Crystal  Space group  Theory  Reflectance (450 nm) [%]  Reflectance (550 nm) [%]  Reflectance (633 nm) [%]  Reflectance (650 nm) [%]
Y₃ZnAl₃Ge₂  P6̄2m, #189  r2SCAN  57  54  57  58